First-principles data

[r2SCAN meta-GGA] Mg2ZnTe3 [Cc], I substituting for Te (site 2 of 3), 16.7% I: theoretical max. energy gap near EF = 1.667 eV, theoretical energy gap between occupied and unoccupied states = 0.000 eV
[DFT-LDA] Al₇P₄As₃ [P1, triclinic], neutral vacancy on the P sublattice (VP) (site 2 of 2), calculated in a cell of 28 atoms (remark: doubtful: the moment doesn't fit the electron count, so bands are partly filled on this k-mesh): theoretical max. energy gap near EF = 0.694 eV, theoretical energy gap between occupied and unoccupied states = 0.000 eV
[HSE06+D3(BJ)] ordered W₀.₇₅Mo₀.₂₅Se₂ [P6̄m2, hexagonal], Te at the Se position (TeSe) (site 4 of 4), on 1 of 24 sublattice sites: theoretical max. energy gap near EF = 1.295 eV, theoretical energy gap between occupied and unoccupied states = 1.295 eV
[GFN1-xTB (tight binding)] 21R-SiC [R3m, rhombohedral], W at the Si position (WSi) (site 3 of 7), x_W = 3.57%: theoretical max. energy gap near EF = 1.271 eV, theoretical energy gap between occupied and unoccupied states = 0.000 eV [expt.: undoped SiC (21R, R3m): band gap = 2.86 eV (exciton energy gap, at 4.2 or 6 K)]
[evGW0@r²SCAN] CdP2 [Pna21], Li substituting for P (site 1 of 2), 1 in 16: theoretical max. energy gap near EF = 1.599 eV, theoretical energy gap between occupied and unoccupied states = 1.599 eV [expt.: undoped CdP2 (phase not stated): band gap = 2.02 eV]
[r2SCAN meta-GGA] SnIn₂ZnO₆ [R3, rhombohedral], Sb at the Sn position (SbSn), on 1 of 7 sublattice sites: theoretical max. energy gap near EF = 1.775 eV, theoretical energy gap between occupied and unoccupied states = 0.000 eV
[PBEsol0] ULi₆O₆ [R3̄m, rhombohedral], Na at the Li position (NaLi), x_Na = 16.7%: theoretical max. energy gap near EF = 4.979 eV, theoretical energy gap between occupied and unoccupied states = 4.979 eV
[MVS] LaY2LuO6 [R3]: theoretical max. energy gap near EF = 5.051 eV, theoretical energy gap between occupied and unoccupied states = 5.051 eV